Computed values

DFT-PBEsol gives Mg replacing Si (site 1 of 6) in trigonal ordered Si0.5Sn0.5 (P3m1, no. 156) (16.7% Mg substitution) a density of states within about 0.4 eV of the Fermi energy of 0.234 states/eV per atom. AM05 predicts that orthorhombic La3 Sc1 (Imm2, no. 44) has a density of states within about 0.2 eV of the Fermi energy of 1.650 states/eV per atom and an average band velocity magnitude at EF of 2.237 10⁵ m/s. DFT-PBE gives a 2D form of trigonal S1 Se1 W1 (P-3m1, no. 164) (layer count 1) (remark: doubtful) a valence band maximum below the vacuum level of 5.64 eV. DFT (r2SCAN) predicts that a neutral C vacancy (site 1 of 3) in orthorhombic ordered Hf0.75Zr0.25C (Pmmm, no. 47) (32 atoms/cell) has a density of states within about 0.4 eV of the Fermi energy of 0.173 states/eV per atom.